Simulation summary

formula; space group; case; theory; remark; result
Mg2IrZn2; C2/c; (001) surface, 9.9 Å film; r2SCAN+SOC; -; DOS within ~0.2 eV of E_F 0.311 states/eV per atom
tetragonal AuBr4Cs5; I4/mmm; -; MACE-MPA-0 (machine-learned potential); -; E_form -1.6 eV atom⁻¹
Nb4GaGe; P4/mcc; (101) surface, 4.0 Å film; r2SCAN+SOC; -; DOS within ~0.2 eV of E_F 0.896 states/eV per atom
monoclinic Cd2Pb3S5; C2/m; neutral vacancy on the S sublattice (site 3 of 3), pure-element reservoirs, 30-atom supercell; DFT-HSE06; doubtful: it includes the strain energy of another functional's geometry; ΔE_f 2.1 eV
tetragonal Ge2MnZr; P4/nmm; Zn at the Mn position, 1 in every 8 substituted; DFT-r2SCAN; -; "a-axis lattice constant 3.813 Å; c-axis length 9.579 Å; ⟨d_NN⟩ (dopant site, 8-fold coordination) 2.642 Å"
(11-20)-oriented rhombohedral Mg2Se2Te3Zn3 surface; R3m; t_film = 6.4 Å; DFT-HSE06; -; computed energy gap 2.8 eV
NaCl-type BaTe; -; -; DFT-PBEsol; -; "G_VRH 17.84 GPa; Young's modulus (Voigt–Reuss–Hill average) 45.15 GPa; C11 78.36 GPa; C12 9.00 GPa; C44 11.04 GPa; ν_H 0.266"
(100)-oriented tetragonal AlGaPt2Sr surface; I-4m2; t_film = 10.5 Å; DFT-HSE06; -; computed energy gap 0.0 eV
As4TeS5; Cm; -; r2SCAN+D3(BJ); doubtful; average electron effective mass 0.31 m₀
cubic Nb9Ta7; Pm-3m; neutral vacancy on the Ta sublattice (site 2 of 3), periodic cell with 32 atoms; OFR2; -; DOS within ~0.4 eV of E_F 1.228 states/eV per atom
monoclinic CoCu7; P21/m; -; DFT-r2SCAN; doubtful; E_form 0.1 eV atom⁻¹
Ag4Al7; C2/m; (001) surface, 13.1 Å film; EAM (force field); -; specific surface energy 1.1 J m⁻²
(010)-oriented orthorhombic B4ReU surface; Cmmm; t_film = 4.6 Å; MS1; -; DOS within ~0.2 eV of E_F 0.745 states/eV per atom
monoclinic Br6Cd2Sn; C2/m; neutral vacancy on the Br sublattice (next to 1 Cd and 2 Sn), pure-element reservoirs, 36-atom supercell; r2SCAN+D3(BJ); -; ΔE_f 2.9 eV
(010)-oriented monoclinic BeCs2O2 surface; C2/m; t_film = 8.8 Å; MACE-MPA-0 (machine-learned potential); -; specific surface energy 0.2 J m⁻²
(11-20)-oriented rhombohedral InS2Te surface; R-3m; t_film = 7.5 Å; DFT-r2SCAN; -; specific surface energy 0.4 J m⁻²